First-principles data

Within DFT (r2SCAN), PtMg (space group #123) (remark: doubtful) is found to have an average Fermi velocity of 11.09 10⁵ m/s.

Zn2CdMgSe4 (space group #160) was studied in r2SCAN+D3(BJ), where its volume per atom equals 24.7 Å³/atom.

Ge3Si5 (space group #160) (+1.6% [0001] uniaxial strain) was studied in hybrid DFT (HSE06), where its volume per atom equals 21.3 Å³/atom.

Within PET-MAD-S 1.6+D3(BJ) (machine-learned potential), CaNaP (space group #189) is found to have a formation enthalpy of -1.03 eV per atom.

AlCd2NaS4 (space group #121) was studied in vdW-DF3-opt2, where its volume per atom equals 24.0 Å³/atom.

GePb2Si2C4Sn (space group P1) (+1% uniaxial strain along [001]) was studied in PET-MAD-S 1.6 (machine-learned potential), where its total energy per atom referenced to zero strain equals 0.980 meV atom⁻¹ and its stress along the uniaxial loading direction (positive for tension) equals 1.915 GPa.

Within r2SCAN+rVV10+SOC, VZn2AcN4 (space group #121) (+2% [001] uniaxial strain) is found to have a volume per atom of 13.2 Å³/atom.

Within DFT (r2SCAN), Bi4Mg5Ca (space group #164) is found to have a calculated E_gap of 0.52 eV.